1. L12 Pt3Sn [Pm-3m], Pt and Sn on each other's sites, charge: 0: r2SCAN formation energy of a close antisite pair 2.12 eV
2. LiScO2 [I41/amd], Sc on Li's site: r²SCAN with HSE06 band edges (remark: further charges may be stable) N_unpaired (q = +2) 0.00, N_unpaired (q = +1) 1
3. S3 Sn1 Zr1 (001) [No. 62], top layer S, then Sn, from the bulk band edges: r²SCAN+rVV10 ionization energy 5.7 eV
4. epsilon-silver vanadium oxide, substitutional C on the O site, Wyckoff 4i, at 0.32 0 0.36 in direct coordinates: r²SCAN with HSE06 band edges (remark: further charges may be stable) transition level ε(3+/4+) measured from the VBM 1.09 eV, transition level ε(3+/4+) measured down from the CBM 0.80 eV
5. SrTiO3, N migration by the interstitial mechanism, tetragonal, charge +3: r2SCAN (remark: this method missed its lab check) migration barrier in the (0 0 1) plane 0.32 eV
6. calcium stannate [No. 62], substitutional vanadium on the Sn site: r²SCAN with HSE06 band edges transition level ε(0/1+) measured from the VBM 2.77 eV, transition level ε(0/1+) measured down from the CBM 1.42 eV, transition level ε(1-/0) measured from the VBM 3.64 eV, transition level ε(1-/0) measured down from the CBM 0.55 eV
7. Rb2GeS3 [C2/m], Cl on S's site, site 4i at 0.39 0 0.59: r²SCAN+rVV10 with HSE06 band edges zero-phonon line energy E_ZPL for capture of a hole by the defect with charge 0 2.08 eV, Franck–Condon shift for hole capture at charge 0 1.27 eV, average phonon energy for hole capture in charge state 0 27 meV, lower bound on the electron–phonon coupling strength (Huang–Rhys S) for hole capture at defect charge 0 46.7, classical energy barrier for hole capture by multiphonon emission at charge 0 0.13 eV, luminescence band maximum for radiative capture of a hole by the defect with charge 0 0.81 eV
8. Al1 Ga1 Te3 [No. 9], interstitial Te: r²SCAN+rVV10 with HSE06 band edges N_unpaired (q = +2) 0.00, N_unpaired (q = +1) 1, N_unpaired (q = 0) 0.00
9. Cu3 La1 Pt2 (001) [No. 65], top layer a half layer of LaCu2, then Pt2Cu: r2SCAN isotropic surface stress f (tensile positive) 1.6 N/m
10. La4Pd10In21 [C2/m], (20-1) surface, ending in In over In and La: r2SCAN surface energy σ 1.0 J m-2
11. Mg3 Nb2 O8 [No. 64], substitutional Co on the Mg site, site multiplicity 8, Wyckoff letter e, coordinates 0.25 0.13 0.25: HSE06 transition level ε(1+/2+) measured from the VBM 0.18 eV, transition level ε(1+/2+) measured down from the CBM 5.93 eV, transition level ε(0/1+) measured from the VBM 1.55 eV, transition level ε(0/1+) measured down from the CBM 4.56 eV, transition level ε(1-/0) measured from the VBM 5.33 eV, transition level ε(1-/0) measured down from the CBM 0.78 eV
12. Sc1 Se3 Sn1 [No. 36]: r²SCAN+rVV10 enthalpy of formation -1.1 eV per atom
13. HfSiO4 [I41/amd], O vacancy: HSE06 (remark: another spin is within 0.1 eV) total magnetic moment in charge state -2 0 μ_B
14. Ca2 Li4 Mg1 N6 Si2 [No. 12], Li-site vacancy: r²SCAN with HSE06 band edges (remark: further charges may be stable) N_unpaired (q = 0) 1, N_unpaired (q = -1) 0.00
15. wadsleyite (magnesium orthosilicate) [No. 74], (120) surface plane, top layer 2 O (out of Mg4O8), then Si, Mg4O6 (out of Mg4O8) and Si, from the bulk band edges: r2SCAN electron affinity 1.5 eV
16. ilmenite-type CuVO3 [No. 148], substitutional N on the O site, under the most favorable growth conditions for the defect: r²SCAN with HSE06 band edges formation energy at the VBM for charge state 0 3.20 eV, formation energy at the VBM for charge state -1 3.33 eV